Simulation summary

Within transition-state theory on optB88-vdW//r2SCAN+rVV10, the reaction O-H* + Ru(cymene)(chd) → O-Ru(cymene)(chd·H)* (Ru(cymene)(chd) = (1,3-cyclohexadiene)(p-cymene)ruthenium) on amorphous SiO2 with 4.1 OH per 100 Å² of surface (10 Pa gas pressure, 1.45 nm² cell) (remark: r2SCAN+rVV10 missed its lab check on sticking probabilities; a lower path may exist; one patch of a glass that a learned potential made; the saddle may be that of another motion; the slab has a lower form) is found to have an Arrhenius activation energy of the reaction from the adsorbed state at 250 °C of 0.59 eV, a log10[k(250 °C)/s⁻¹] for the adsorbed precursor state reacting of 6.3, a log10 of the backward rate constant (s⁻¹) at 250 °C of 8.3 and a log10 of the forward rate per site in s⁻¹ at 250 °C, ignoring the reverse reaction of 4.1.
The reaction HfCp(NMe2)3 → C11H22HfN3* + H* (by C-H scission; HfCp(NMe2)3 = (cyclopentadienyl)tris(dimethylamido)hafnium) at a full inhibitor layer of 2,2,6,6-tetramethyl-3,5-heptanedione (enol) (bound by Hthd → C11H19O2* + ½ H2; 1.3 per nm²), less one molecule per cell, on pristine Cu(111) (10 Pa gas pressure, 1.48 nm² cell) was studied in transition-state theory on rev-vdW-DF2//r2SCAN+rVV10 (remark: not checked against measurements; the inhibitors move aside, over an unknown barrier; with estimated vibrations), where its Arrhenius activation energy of the reaction from the adsorbed state at 250 °C equals 0.53 eV, its log10[k(250 °C)/s⁻¹] for the adsorbed precursor state reacting equals 7.7 and its log10 of the reaction probability per surface collision at 250 °C equals -1.0.
Within transition-state theory on rev-vdW-DF2//r2SCAN+rVV10, the reaction Ta(NMe2)5 → Ta(NMe2)4* + NMe2* (Ta(NMe2)5 = pentakis(dimethylamido)tantalum) on bare TiN(100) (1.16 nm² cell, gas at 10 Pa) (remark: this method missed its lab check on sticking probabilities; crowded by its periodic images) is found to have an Arrhenius activation energy of the reaction from the adsorbed state at 250 °C of 1.13 eV, a log10[k(250 °C)/s⁻¹] for the adsorbed precursor state reacting of 4.0, a log10 of the backward rate constant (s⁻¹) at 250 °C of 3.9 and a log10 of the forward rate per site in s⁻¹ at 250 °C, ignoring the reverse reaction of -2.7.
Within transition-state theory on ωB97M-V//r2SCAN+rVV10, the reaction O-H* + Hf(MeCp)2Me(OMe) → O-Hf(MeCp)2Me* + MeOH (Hf(MeCp)2Me(OMe) = methoxo(methyl)bis(methylcyclopentadienyl)hafnium) at a full inhibitor layer of bis(dimethylamino)dimethylsilane (bound by SiMe2(NMe2)2 + H* → SiC4H12N* + C2H7N; 1.7 per nm²), less one molecule per cell, on amorphous HfO2 with 6.7 OH per 100 Å² of surface (10 Pa gas pressure, 1.19 nm² cell) (remark: not checked against measurements; one patch of a glass that a learned potential made; with estimated vibrations) is found to have an Arrhenius activation energy of the reaction from the adsorbed state at 250 °C of 1.01 eV, a log10[k(250 °C)/s⁻¹] for the adsorbed precursor state reacting of 0.1 and a log10 of the reaction probability per surface collision at 250 °C of -4.8.
The reaction Mo(NtBu)2(NMe2)2 → Mo(NtBu)2(NMe2)* + NMe2* (Mo(NtBu)2(NMe2)2 = bis(tert-butylimido)bis(dimethylamido)molybdenum) at a full inhibitor layer of butanethiol (bound by BuSH → C4H9* + S* + ½ H2; 2.7 per nm²), less one molecule per cell, on pristine W(110) (10 Pa gas pressure, 1.48 nm² cell) was studied in transition-state theory on rev-vdW-DF2//r2SCAN+rVV10 (remark: not checked against measurements; with estimated vibrations), where its Arrhenius activation energy of the reaction from the adsorbed state at 250 °C equals 0.51 eV, its log10[k(250 °C)/s⁻¹] for the adsorbed precursor state reacting equals 4.3, its log10 of the backward rate constant (s⁻¹) at 250 °C equals 11.5 and its log10 of the forward rate per site in s⁻¹ at 250 °C, ignoring the reverse reaction equals -3.7.
The reaction O-H* + Ru(EtCp)2 → O-Ru(EtCp)* + EtCpH (Ru(EtCp)2 = bis(ethylcyclopentadienyl)ruthenium) at a full inhibitor layer of (dimethylamino)trimethylsilane (bound by SiMe3(NMe2) + H* → SiC3H9* + C2H7N; 2.0 per nm²), less one molecule per cell, on (0001) surface of β-Si3N4 with 6.0 OH and 6.0 NH groups per square nanometre (10 Pa gas pressure, 1.50 nm² cell) was studied in transition-state theory on r2SCAN+rVV10 (remark: not checked against measurements; from a constrained structure, not a true saddle; the slab has a lower form; with estimated vibrations), where its Arrhenius activation energy of the reaction from the adsorbed state at 250 °C equals 1.33 eV, its log10(ν / s⁻¹) of the reaction out of the adsorbed state at 250 °C equals 13.2, its log10[k(250 °C)/s⁻¹] for the adsorbed precursor state reacting equals 0.4, its log10 of the backward rate constant (s⁻¹) at 250 °C equals 12.2 and its log10 of the reaction probability per surface collision at 250 °C equals -16.0.
Within transition-state theory on optB88-vdW//r2SCAN+rVV10, the reaction Ru(tmm)(CO)3 → Ru(tmm)(CO)2* + CO* (Ru(tmm)(CO)3 = tricarbonyl(trimethylenemethane)ruthenium) at a full inhibitor layer of 3-hexyne (bound by hexyne → C6H9* + H*; 2.6 per nm²) on bare C54-TiSi2(001) (1.57 nm² cell, gas at 10 Pa) (remark: not checked against measurements; an unconfirmed saddle; the slab has a lower form; with estimated vibrations) is found to have an Arrhenius activation energy of the reaction from the adsorbed state at 250 °C of 1.47 eV, a log10[k(250 °C)/s⁻¹] for the adsorbed precursor state reacting of -2.8, a log10 of the backward rate constant (s⁻¹) at 250 °C of 4.9 and a log10 of the forward rate per site in s⁻¹ at 250 °C, ignoring the reverse reaction of -11.1.
Within transition-state theory on optB88-vdW//r2SCAN+rVV10, the reaction Hf(NMe2)4 → C8H23HfN4* + H* (by C-H scission; Hf(NMe2)4 = tetrakis(dimethylamido)hafnium) at a full inhibitor layer of 2,2,6,6-tetramethyl-3,5-heptanedione (enol) (bound by Hthd → C11H19O2* + ½ H2; 1.9 per nm²) on bare Ru(0001) (1.57 nm² cell, gas at 10 Pa) (remark: not checked against measurements; with estimated vibrations) is found to have an Arrhenius activation energy of the reaction from the adsorbed state at 250 °C of 1.43 eV, a log10[k(250 °C)/s⁻¹] for the adsorbed precursor state reacting of -5.1 and a log10 of the reaction probability per surface collision at 250 °C of -16.9.
Within transition-state theory on rev-vdW-DF2//r2SCAN+rVV10, the reaction SiH3(NiPr2) → SiH2(NiPr2)* + H* (SiH3(NiPr2) = (diisopropylamino)silane) at a full inhibitor layer of butanethiol (bound by BuSH → C4H9S* + ½ H2; 5.9 per nm²), less one molecule per cell, on pristine Mo(110) (10 Pa gas pressure, 1.54 nm² cell) (remark: not checked against measurements; from a constrained structure, not a true saddle; the top may be a constrained point on the way into the layer; with estimated vibrations) is found to have an Arrhenius activation energy of the reaction from the adsorbed state at 250 °C of 1.40 eV, a log10[k(250 °C)/s⁻¹] for the adsorbed precursor state reacting of -1.4 and a log10 of the reaction probability per surface collision at 250 °C of -16.1.
The reaction O-H* + HfCl4 → O-HfCl3* + HCl on amorphous Ta2O5 with 4.7 OH per 100 Å² of surface (10 Pa gas pressure, 1.27 nm² cell) was studied in transition-state theory on optB88-vdW//r2SCAN+rVV10 (remark: r2SCAN+rVV10 missed its lab check on sticking probabilities; a lower path may exist; one patch of a glass that a learned potential made; the slab has a lower form; with estimated vibrations), where its Arrhenius activation energy of the reaction from the adsorbed state at 250 °C equals 0.64 eV, its log10[k(250 °C)/s⁻¹] for the adsorbed precursor state reacting equals 7.4, its log10 of the backward rate constant (s⁻¹) at 250 °C equals 8.6 and its log10 of the reaction probability per surface collision at 250 °C equals 0.0.
The reaction O-[C3H9Si]* + MoCl5 → O-MoCl4* + [C3H9Si]Cl at a full inhibitor layer of (dimethylamino)trimethylsilane (bound by SiMe3(NMe2) + H* → SiC3H9* + C2H7N; 2.5 per nm²) on disordered RuO2 layer on Ru(0001), with 3.8 OH per nm² (a model of ruthenium's native oxide) (10 Pa gas pressure, 1.57 nm² cell) was studied in transition-state theory on rev-vdW-DF2//r2SCAN+rVV10 (remark: not checked against measurements; from a constrained structure, not a true saddle; its electronic state is in doubt; one patch of a glass that a learned potential made; other bonds change too; with estimated vibrations), where its Arrhenius activation energy of the reaction from the adsorbed state at 400 °C equals 2.08 eV, its log10[k(400 °C)/s⁻¹] for the adsorbed precursor state reacting equals -4.5, its log10 of the backward rate constant (s⁻¹) at 400 °C equals -9.4 and its log10 of the reaction probability per surface collision at 400 °C equals -18.0.
The reaction O-H* + MoO2Cl2 → O-MoO2Cl* + HCl at a full inhibitor layer of butylphosphonic acid (bound by BuPO3H2 + OH* → PC4H10O3* + H2O; 3.4 per nm²), less one molecule per cell, on amorphous MoO3 with 4.1 OH per nm² (a model of molybdenum's native oxide) (1.46 nm² cell, gas at 10 Pa) was studied in transition-state theory on ωB97M-V//r2SCAN+rVV10 (remark: not checked against measurements; from a constrained structure, not a true saddle; one patch of a glass that a learned potential made; the products lie above the transition state; the reference layer relaxed to a lower form; with estimated vibrations), where its Arrhenius activation energy of the reaction from the adsorbed state at 400 °C equals 0.78 eV, its log10[k(400 °C)/s⁻¹] for the adsorbed precursor state reacting equals 7.4 and its log10 of the reaction probability per surface collision at 400 °C equals -5.3.
Within transition-state theory on ωB97M-V//r2SCAN+rVV10, the reaction O-H* + APTES → O-Si(OEt)2(C3H8N)* + EtOH (APTES = (3-aminopropyl)triethoxysilane) on amorphous Al2O3 with 7.2 OH per 100 Å² of surface (10 Pa gas pressure, 1.11 nm² cell) (remark: r2SCAN+rVV10 missed its lab check on sticking probabilities; crowded by its periodic images; one patch of a glass that a learned potential made; the slab has a lower form) is found to have an Arrhenius activation energy of the reaction from the adsorbed state at 250 °C of 1.29 eV, a log10[k(250 °C)/s⁻¹] for the adsorbed precursor state reacting of -0.5, a log10 of the backward rate constant (s⁻¹) at 250 °C of -4.2 and a log10 of the reaction probability per surface collision at 250 °C of -0.3.